First-principles data

(100) kesterite-type copper zinc germanium sulfide surface, slab: large by the study of adsorption in HSE06 (starting from r2SCAN's structures) => E_ads of CO (HSE06) -0.80 eV